Simulation summary

- HfO2 in Pca21, missing O atom complexed with substitutional Al on the Hf site, charge 0, spin 1/2, on the O site with 4 Hf at a mean 2.18 Å, about C1 symmetry, nucleus: O with 4 Hf at 2.12 to 2.22 Å, 2.21 Å from the atom with the most spin: DD-PBE0 on HSE06 geometries (remark: the electron may be partly the host's own) isotropic hyperfine parameter a for ¹⁷O -13.9 MHz, anisotropic part b of the ¹⁷O hyperfine interaction (A∥ = a_iso + 2b) -3.87 MHz, ¹⁷O nuclear quadrupole coupling e²Qq/h -1.43 MHz, atomic spin population (Voronoi partitioning) 0.059 electrons
- alpha-Al2O3 in R-3c, F on O's site next to Zn on Al's site, charge +1, spin 1/2, about C1 symmetry, nucleus: O with 3 Al at 1.88 to 1.89 Å and 1 Zn at 2.17 Å, 2.57 Å from the atom with the most spin: r2SCAN on HSE06 geometries (remark: in a test radical the isotropic part was over 25% off the all-electron value) isotropic hyperfine parameter a for ¹⁷O -14.4 MHz, anisotropic part b of the ¹⁷O hyperfine interaction (A∥ = a_iso + 2b) -11.2 MHz